Computed values

When the elementary reaction Ta(NH)Cl₂* + H* → Ta(NH)Cl* + HCl* on ε-TaN(10-11) with N termination is calculated with rev-vdW-DF2 (remark: this method missed its lab check; a lower path, on which other bonds change too, may exist; the barrier may be far too high, as the path may not begin at the reactant's lowest pose; the saddle is mainly another motion than the bond's breaking; a reactant or product has no intact minimum), the activation barrier from the separately adsorbed reactants is 3.68 eV. We ran HSE06-D3(BJ)//r2SCAN+rVV10 on the reaction [C5HF6O2]* + MoCl5 → Cl* + [C5HF6O2]MoCl4 at a full inhibitor layer of hexafluoroacetylacetone (enol) (bound by Hhfac + NH2* → C5HO2F6* + NH3; 1.7 per nm²), less one molecule per cell, on amorphous Si₃N₄ with 4.3 NH₂ and 4.3 NH per 100 Å² of surface (lateral cell area: 1.16 nm²) (remark: not checked against measurements; its edge-sharing tetrahedra may be unusually reactive; its electronic state is in doubt; one patch of a glass that a learned potential made; other bonds change too; the slab has a lower form) and found that its reaction energy (from the separated reactants to the adsorbed products) is -1.01 eV. When the reaction O-H* + O-Hf(NMe2)3* → (O)2Hf(NMe2)2* + HNMe2 (later ligand exchange; following O-H* + Hf(NMe2)4 → O-Hf(NMe2)3* + HNMe2; the grafted Hf is bonded to one O and one OH of the surface) on amorphous HfO2 with 6.7 OH per nm² (1.19 nm² cell) is calculated with HSE06-D3(BJ)//r2SCAN+rVV10 (remark: not checked against measurements; one patch of a glass that a learned potential made), the reaction energy (to the separated products) is -0.15 eV, the reaction energy (to the separated products, at the best site found) is -0.21 eV, the reaction energy (to the adsorbed products, before desorption) is -0.74 eV and the desorption energy of the gaseous product is 0.59 eV. We ran r²SCAN on Ta (No. 229) ([111] compression with full transverse and shear relaxation) (remark: past the first instability in r2SCAN) and found that its stiffness of the softest long-wavelength acoustic wave (at 10% compressive strain) is 32.3 GPa, its stiffness of the softest long-wavelength acoustic wave (at 12% compressive strain) is 28.5 GPa, its stiffness of the softest long-wavelength acoustic wave (at 20% compressive strain) is -29.9 GPa and its stiffness of the softest long-wavelength acoustic wave (at 30% compressive strain) is -277.5 GPa. We ran r2SCAN + T-matrix and Boltzmann transport on an interstitial C atom (Cᵢ) in Si (defect conc. 1E20/cm³, charge 0) (remark: this method missed its lab check; rough, as its electronic state depends on the k-points; rough, as an atom is too loosely held to be harmonic) and found that its lattice thermal conductivity at 300 K (free paths limited by boundaries to 20 nm) is 13.0 W/(m K), its lattice thermal conductivity at 300 K (free paths limited by boundaries to 100 nm) is 23.9 W/(m K) and its lattice thermal conductivity at 300 K (free paths limited by boundaries to 1000 nm) is 35.7 W/(m K). When the transition state for H diffusion into Ru(0001) (θ_H = 1.7 atoms/nm², between the lowest surface minimum and the lowest subsurface minimum at depth ≤ 2.15 Å) is calculated with rev-vdW-DF2, the height of H above the clean surface's top atoms is -0.39 Å, the distance from H to the nearest Ru is 1.74 Å and the Bader charge of H is -0.20 e. When an N atom (in H8NSi3; bonded to 3 Si) of reacted trisilylamine (split into H8NSi3 (on O) and H (on Ga)) on am-InGaZnO₄ with a surface OH concentration of 6.9 per nm² (coverage 0.86 × 10¹⁴ cm⁻²) is calculated with r2SCAN ΔSCF on r2SCAN+rVV10 geometries (remark: not checked against measurements; one small patch, and a learned potential made the glass; the surface is metastable, as it has a lower form; other products may be lower), the core-level N 1s binding-energy shift (relative to N bonded to 3 Si in gaseous SiH3(NSi2H6)) is -1.22 eV, the initial-state part of the N 1s shift (relative to N bonded to 3 Si in gaseous SiH3(NSi2H6)) is -0.22 eV and the final-state (screening) part of the N 1s shift (relative to N bonded to 3 Si in gaseous SiH3(NSi2H6)) is -1.00 eV. We ran LAK on r2SCAN geometries on an O atom (bonded to 2 In, 1 Ga and 1 Zn; to 2 In and 1 Ga without the defect; 3.83 Å from the defect) at interstitial H (charge +1; as a hydroxyl; nearest metals Zn at 2.3 Å, In at 2.4 Å, Ga at 2.5 Å, Zn at 2.7 Å and In at 3.0 Å) in a-InGaZnO (In:Ga:Zn = 4:2:3) (remark: such values missed their lab check; a learned potential made the glass; includes a lasting rearrangement of the glass) and found that its quadrupole coupling C_Q of ¹⁷O is -3.21 MHz.